First-principles data

CuHg2AlTe4 [Pmn21], electrons by HSE06 + SOC => highest power factor normalised by the relaxation time at room temperature with a Seebeck coefficient of magnitude no less than 100 microvolts per K 1.1 ×10¹⁰ W/(m K² s), highest power factor normalised by the relaxation time at 600 K with a Seebeck coefficient of magnitude no less than 100 microvolts per K 3.1 ×10¹⁰ W/(m K² s)
Sr3Ta6Si4O26 [P-62m], free holes by HSE06 + SOC (remark: The holes are so heavy that they may hop rather than move in bands, which the calculation assumes) => maximum power factor per unit relaxation time (PF/τ) at room temperature 7.3 ×10¹⁰ W/(m K² s), maximum power factor per unit relaxation time (PF/τ) at 600 K 6.2 ×10¹⁰ W/(m K² s), maximum power factor per unit relaxation time (PF/τ) at 900 K 7.2 ×10¹⁰ W/(m K² s)
ScAlO3 perovskite [Pnma], electrons by r²SCAN + SOC => maximum power factor per unit relaxation time (PF/τ) at room temperature 15 ×10¹⁰ W/(m K² s), maximum power factor per unit relaxation time (PF/τ) at 600 K 22 ×10¹⁰ W/(m K² s), maximum power factor per unit relaxation time (PF/τ) at 900 K 23 ×10¹⁰ W/(m K² s)
CaNbO2N [Pmc21], CB electrons by HSE06 + SOC => maximum power factor per unit relaxation time (PF/τ) at room temperature 19 ×10¹⁰ W/(m K² s), maximum power factor per unit relaxation time (PF/τ) at 600 K 44 ×10¹⁰ W/(m K² s), maximum power factor per unit relaxation time (PF/τ) at 900 K 63 ×10¹⁰ W/(m K² s)
NaSn2(PO4)3 [R-3], holes by HSE06 + SOC (remark: The holes are so heavy that they may hop rather than move in bands, which the calculation assumes) => maximum power factor per unit relaxation time (PF/τ) at room temperature 4.5 ×10¹⁰ W/(m K² s), maximum power factor per unit relaxation time (PF/τ) at 600 K 5.2 ×10¹⁰ W/(m K² s), maximum power factor per unit relaxation time (PF/τ) at 900 K 5.6 ×10¹⁰ W/(m K² s)
MgCd3Te4 [I-42m], CB electrons by HSE06 + SOC => maximum power factor per unit relaxation time (PF/τ) at room temperature 1.4 ×10¹⁰ W/(m K² s), maximum power factor per unit relaxation time (PF/τ) at 600 K 3.9 ×10¹⁰ W/(m K² s), maximum power factor per unit relaxation time (PF/τ) at 900 K 6.9 ×10¹⁰ W/(m K² s)
In6WO12 [R-3], CB electrons by HSE06 + SOC => maximum power factor per unit relaxation time (PF/τ) at room temperature 2.2 ×10¹⁰ W/(m K² s), maximum power factor per unit relaxation time (PF/τ) at 600 K 6.0 ×10¹⁰ W/(m K² s), maximum power factor per unit relaxation time (PF/τ) at 900 K 10 ×10¹⁰ W/(m K² s)
ScInSe2 [R-3m], electrons by HSE06 + SOC => maximum power factor per unit relaxation time (PF/τ) at room temperature 13 ×10¹⁰ W/(m K² s), maximum power factor per unit relaxation time (PF/τ) at 600 K 45 ×10¹⁰ W/(m K² s), maximum power factor per unit relaxation time (PF/τ) at 900 K 80 ×10¹⁰ W/(m K² s)
ZnAl2TeSe3 [P1], free holes by r²SCAN + SOC => maximum power factor per unit relaxation time (PF/τ) at room temperature 17 ×10¹⁰ W/(m K² s), maximum power factor per unit relaxation time (PF/τ) at 600 K 35 ×10¹⁰ W/(m K² s), maximum power factor per unit relaxation time (PF/τ) at 900 K 46 ×10¹⁰ W/(m K² s)
Mg3CdO4 [Pmmm], CB electrons by r²SCAN + SOC => maximum power factor per unit relaxation time (PF/τ) at room temperature 2.3 ×10¹⁰ W/(m K² s), maximum power factor per unit relaxation time (PF/τ) at 600 K 6.4 ×10¹⁰ W/(m K² s), maximum power factor per unit relaxation time (PF/τ) at 900 K 12 ×10¹⁰ W/(m K² s)
Ca2MgO3 [Immm], free holes by r²SCAN + SOC => maximum power factor per unit relaxation time (PF/τ) at room temperature 15 ×10¹⁰ W/(m K² s), maximum power factor per unit relaxation time (PF/τ) at 600 K 40 ×10¹⁰ W/(m K² s), maximum power factor per unit relaxation time (PF/τ) at 900 K 62 ×10¹⁰ W/(m K² s)
Ag2InGaTe2Se2 [C2], CB electrons by r²SCAN + SOC (remark: The undoped crystal's own electrons and holes change the coefficient by 10 μV/K or more up to 10¹⁸ per cm³ at 900 K, and the second set's often at heavier doping and lower temperature too. Those values hang on the gap, and on giving electrons and holes the same relaxation time. r2SCAN usually makes a gap too narrow. HSE06 gives these bands a gap of 0.99 eV) => highest power factor normalised by the relaxation time at 900 K with a Seebeck coefficient of magnitude no less than 100 microvolts per K 5.4 ×10¹⁰ W/(m K² s)